Simulation summary

Formula  Symmetry  Method  Result
trigonal MgMn6Nb4O18  P3  r2SCAN+U  average Mg Bader charge 1.76 e; average Mn Bader charge 1.65 e; average Nb Bader charge 2.80 e; average O Bader charge -1.27 e
trigonal F6HgLiRb  P312  r2SCAN shifted to the HSE06 gap  long-wavelength index of refraction 1.71; high-frequency dielectric constant ε∞ 2.93; RI at 589 nm 1.83; birefringence Δn at long wavelengths 0.077; birefringence at 589 nm 0.109; absorption threshold for vertical transitions at α = 1 μm⁻¹ 3.17 eV